DFT results

tetragonal Y3HfGa12 (P4/mmm, tetragonal) by r2SCAN → net magnetic moment 0.00 μB/atom
monoclinic BiZn8O5(BO3)2(OH)3 (C2, monoclinic) by r²SCANh → net magnetic moment 0.00 μB/atom
hexagonal ScTi (P-6m2, hexagonal) by r²SCAN+rVV10 → net magnetic moment 0.00 μB/atom
tetragonal Ti3Pt4Sb4 (I-42m, tetragonal) by r2SCAN → net magnetic moment 0.00 μB/atom
monoclinic LiFeSi4O10 (P2/c, monoclinic) by r²SCAN+U (remark: the magnetic order is undecided) → net magnetic moment 0.31 μB/atom
orthorhombic Ti2NiB2 (Cmmm, orthorhombic) by r2SCAN (remark: the magnetic order is undecided) → net magnetic moment 0.00 μB/atom
YAl3C3 (P63/mmc) by r²SCAN+rVV10 → net magnetic moment 0.00 μB/atom
Cs12Pb11HgBr24Cl12 (C2/m) by HSEsol → net magnetic moment 0.00 μB/atom
tetragonal Ba2NiScPO3 (P4/nmm, tetragonal) by PBEsol → net magnetic moment 0.00 μB/atom
tetragonal Ta63ReN64 (I4/mmm, tetragonal) by r2SCAN (remark: the magnetic order is undecided) → net magnetic moment 0.02 μB/atom
monoclinic Zn15GeO16 (Cm, monoclinic) by B3LYP → net magnetic moment 0.00 μB/atom
orthorhombic In4Se3 (tetraindium triselenide) (Pnnm, orthorhombic) by HSEsol → net magnetic moment 0.00 μB/atom
tetragonal DyCuBi2 (P4/nmm, tetragonal) by r2SCAN (remark: 4f moments left out) → net magnetic moment 0.00 μB/atom
RhSn2 (I4/mcm) by r²SCAN+rVV10 → net magnetic moment 0.00 μB/atom
monoclinic GeSiON2 (Cm, monoclinic) by r2SCAN → net magnetic moment 0.00 μB/atom
Sc8PtAu2 (C2/m) by r2SCAN (remark: the magnetic order is undecided) → net magnetic moment 0.00 μB/atom
beta-TiIr (Pm-3m, cubic) by r²SCAN+rVV10 → net magnetic moment 0.35 μB/atom
monoclinic LaAc4Pt4 (C2/m, monoclinic) by r2SCAN → net magnetic moment 0.00 μB/atom
hcp rhenium (P63/mmc, hexagonal) by r2SCAN → net magnetic moment 0.00 μB/atom
orthorhombic ScZr2Sn (Cmcm, orthorhombic) by r2SCAN → net magnetic moment 0.00 μB/atom
Rb2RuONI5 (Pnma) by r²SCAN+rVV10 → net magnetic moment 0.00 μB/atom
rhombohedral PbZnIn2O6 (R3, rhombohedral) by r2SCAN → net magnetic moment 0.00 μB/atom
tetragonal V2FeGe (P42/mmc, tetragonal) by r2SCAN → net magnetic moment 0.40 μB/atom
CsCl-type IrGa (Pm-3m) by r2SCAN → net magnetic moment 0.00 μB/atom